1. free-standing (-101) slab of monoclinic (P21/c) Hf0.5Zr0.5O2 with 8 cation layers, Hf and Zr in alternate planes, at +1.5% biaxial strain, bare: one-shot HSE06 on r2SCAN+rVV10 orbitals and geometries (remark: not checked against measurements; the k-mesh can miss a band edge) ionisation energy (mean of both faces) 7.38 eV, electron affinity (mean of both faces) 1.59 eV, calculated band gap (counting any surface states) 5.79 eV
2. freestanding ZrO2 membrane with (011) faces and 8 cation layers, derived from the polar oIII polymorph (Pca2_1), polar axis c, at +3% biaxial strain, bare, faces named by its polarization as cut: HSE06 on r2SCAN+rVV10 geometries (remark: not checked against measurements; the film left that phase as it relaxed, and what it became depends on the search; the k-mesh can miss a band edge) ionisation energy (polarization's positive face) 6.99 eV, ionisation energy (polarization's negative face) 6.99 eV, electron affinity (polarization's positive face) 1.66 eV, electron affinity (polarization's negative face) 1.66 eV, calculated band gap (counting any surface states) 5.33 eV
3. free-standing (001) slab of monoclinic (P21/c) HfO2 with 6 cation layers, at +3% biaxial strain, bare: HSE06 on r2SCAN+rVV10 geometries (remark: this method missed its lab check; the k-mesh can miss a band edge) ionisation energy (from the bulk band edge, mean of both faces) 8.26 eV
4. a free-standing (100) film of 6 cation layers cut from β (C2/m) Ga2O3, indexed on a 12.2 × 3.0 × 5.8 Å cell, 2×1 cell, with 2 H2O taken up on each face per 35 Å² cell: one-shot HSE06 on r2SCAN+rVV10 orbitals and geometries (remark: this method missed its lab check; sensitive to the arrangement of H; the k-mesh can miss a band edge) ionisation energy (from the bulk band edge, face with the higher vacuum level) 7.27 eV, ionisation energy (from the bulk band edge, face with the lower vacuum level) 6.86 eV